ZrIrIn (space group Pnma) by DFT-r2SCAN -> unscreened Drude plasma energy 2.90 eV, lowest bare plasma energy over all polarisations 2.68 eV, ħω of the lowest plasmon 14.15 eV, solar absorptance αs (opaque) 45 %, daylight transmittance of a 10 nm film 25 %, energy width ΔE of the hyperbolic window 0.00 eV
La6RuIr2Br3 (space group C2/m) by r2SCAN+rVV10 -> unscreened Drude plasma energy 2.44 eV, lowest bare plasma energy over all polarisations 0.78 eV, ħω of the lowest plasmon 10.37 eV, solar absorptance αs (opaque) 60 %, daylight transmittance of a 10 nm film 46 %, energy width ΔE of the hyperbolic window 0.06 eV